DFT results

an O vacancy in amorphous InGaZnO4 of low density (5.24 g/cm³), 168-atom sample no. 1, Fermi level at the conduction band minimum, against ½O2 by DD-PBE0 (remark: a learned potential made the glass; not checked against measurements) => E_f at the most stable site (q = +2) 3.91 eV, E_f at the most stable site (q = 0) 2.47 eV